Simulation summary

1. Zr$_{3}$W$_{3}$N$_{4}$ (100) (space group C2), 7.8 Å slab: DFT-r2SCAN E$_{vac}$ − E$_{F}$ 3.48 eV
2. BaI$_{4}$ (space group P$\bar{1}$): r²SCAN+D3(BJ)-ATM (remark: doubtful) electron band mass 1.85 m₀